Calculated properties

crystal, system, theory, remark, result
H-elimination step cyclo[CCHCH(O)CHCHCH]* → cyclo[CCCH(O)CHCHCH]* + H* on an Mo(110) slab, -, harmonic transition-state theory on RPBE//rev-vdW-DF2, -, log10 k_fwd (s⁻¹) at 200 °C 2.2; log10 k_fwd (s⁻¹) at 300 °C 4.2; log10 k_fwd (s⁻¹) at 400 °C 5.6; log10 of the reverse reaction rate per site in s⁻¹ at unit coverages and 300 °C 3.0
the reaction (CH3)3CNH2* + O* → CH3C(CH2)(CH3)NH2* + OH* on Ru(0001), -, harmonic transition-state theory on RPBE//rev-vdW-DF2, -, "log10 of the forward rate constant in s⁻¹ at 200 °C, per site at unit coverages -3.9; log10 of the forward rate constant in s⁻¹ at 300 °C, per site at unit coverages -1.1; log10 of the forward rate constant in s⁻¹ at 400 °C, per site at unit coverages 0.9; log10 of the reverse reaction rate per site in s⁻¹ at unit coverages and 300 °C 5.5"
reaction Al(iPr-amd)I* → Al(iPr-amd)* + I* on Al/Co-terminated CoAl(110), "iPr-amd: N,N'-diisopropylacetamidinate", harmonic transition-state theory on rev-vdW-DF2, this method missed its lab check on barriers; a bond is so stretched that an adsorbate may be little more than its pieces, log10 k_fwd (s⁻¹) at 200 °C 8.3; log10 k_fwd (s⁻¹) at 300 °C 9.0; log10 k_fwd (s⁻¹) at 400 °C 9.6
scission of surface-bound CCHCHCCHC into surface-bound CCHCHC and CHC on Rh(111) predosed with N to 4.0 atoms/nm², 1.01 nm² cell, harmonic transition-state theory on optB88-vdW//rev-vdW-DF2, "the same calculation in rev-vdW-DF2 missed its lab check on clean surfaces' barriers; the layer rearranges into a higher form than its reference, and a lower one may exist", log10 k_fwd (s⁻¹) at 200 °C -1.8; log10 k_fwd (s⁻¹) at 300 °C 0.9; log10 k_fwd (s⁻¹) at 400 °C 2.9
the reaction CH3N(CH2)CH2O* → CH3N(CH2)CH2* + O* on Cu(111), -, harmonic transition-state theory on r2SCAN+rVV10//rev-vdW-DF2, the same calculation in rev-vdW-DF2 missed its lab check on barriers; no saddle was found on the path, log10 k_fwd (s⁻¹) at 200 °C 7.3; log10 k_fwd (s⁻¹) at 300 °C 8.6; log10 k_fwd (s⁻¹) at 400 °C 9.5; log10 of the reverse reaction rate per site in s⁻¹ at unit coverages and 300 °C 12.2
CHCHCCHCHC* dissociation into CCHCHCCHC* and H* on the Si-terminated C49-TiSi2(021) surface (a < c < b), -, harmonic transition-state theory on r2SCAN+rVV10//rev-vdW-DF2, the same calculation in rev-vdW-DF2 missed its lab check on barriers; the surface itself rearranges, log10 k_fwd (s⁻¹) at 200 °C 5.6; log10 k_fwd (s⁻¹) at 300 °C 7.1; log10 k_fwd (s⁻¹) at 400 °C 8.1
reaction Al(N(CH3)2)* + H* → Al* + HN(CH3)2* on Al-terminated Al3Ta(110), -, harmonic transition-state theory on RPBE//rev-vdW-DF2, a lower minimum lies just before the saddle, "log10 of the forward rate constant in s⁻¹ at 200 °C, per site at unit coverages 3.9; log10 of the forward rate constant in s⁻¹ at 300 °C, per site at unit coverages 5.7; log10 of the forward rate constant in s⁻¹ at 400 °C, per site at unit coverages 7.0"
reaction CuCl* + Al* → AlCl* + Cu* on Al-terminated θ-CuAl2(001) precovered with 15.7 Al per nm², 1.46 nm² cell, harmonic transition-state theory on rev-vdW-DF2, "this method missed its lab check on clean surfaces' barriers; the surface itself rearranges; an adsorbed state may be short-lived; it may split as it lands; the barrier may be too low, as DFT didn't follow the whole path; only an estimate, as no saddle converged", "log10 of the forward rate constant in s⁻¹ at 200 °C, per site at unit coverages 9.1; log10 of the forward rate constant in s⁻¹ at 300 °C, per site at unit coverages 9.7; log10 of the forward rate constant in s⁻¹ at 400 °C, per site at unit coverages 10.2"
the reaction Al(N(CH3)2)3* + TiF4* → Al(N(CH3)2)3F* + TiF3* on Al-terminated Al3Ti(110), -, harmonic transition-state theory on optB88-vdW//rev-vdW-DF2, "the same calculation in rev-vdW-DF2 missed its lab check on barriers; only an estimate, as no saddle converged", "log10 of the forward rate constant in s⁻¹ at 200 °C, per site at unit coverages -0.5; log10 of the forward rate constant in s⁻¹ at 300 °C, per site at unit coverages 2.0; log10 of the forward rate constant in s⁻¹ at 400 °C, per site at unit coverages 3.7; log10 of the reverse reaction rate per site in s⁻¹ at unit coverages and 300 °C 9.2"
the reaction CH3NH2* → CH3* + NH2* on Si-terminated tetragonal MoSi2(112), -, harmonic transition-state theory on rev-vdW-DF2, this method missed its lab check on barriers, log10 k_fwd (s⁻¹) at 200 °C -3.7; log10 k_fwd (s⁻¹) at 300 °C -0.8; log10 k_fwd (s⁻¹) at 400 °C 1.3; log10 of the reverse reaction rate per site in s⁻¹ at unit coverages and 300 °C -12.9; log10 of the reaction probability per gas-surface collision at 300 °C -7.1
"BO* + * → B* + O* on Ir(211), with * a surface site", -, harmonic transition-state theory on RPBE//rev-vdW-DF2, "the barrier may be too low, as DFT didn't follow the whole path", log10 k_fwd (s⁻¹) at 200 °C -3.6; log10 k_fwd (s⁻¹) at 300 °C -0.8; log10 k_fwd (s⁻¹) at 400 °C 1.2; log10 of the reverse reaction rate per site in s⁻¹ at unit coverages and 300 °C 0.5
reaction Ti(Cp)* + H* → Ti* + CpH* on Al-terminated γ-TiAl(110), -, harmonic transition-state theory on optB88-vdW//rev-vdW-DF2, "the same calculation in rev-vdW-DF2 missed its lab check on barriers; only an estimate, as no saddle converged", "log10 of the forward rate constant in s⁻¹ at 200 °C, per site at unit coverages -17.9; log10 of the forward rate constant in s⁻¹ at 300 °C, per site at unit coverages -12.4; log10 of the forward rate constant in s⁻¹ at 400 °C, per site at unit coverages -8.6; log10 of the reverse reaction rate per site in s⁻¹ at unit coverages and 300 °C 11.6"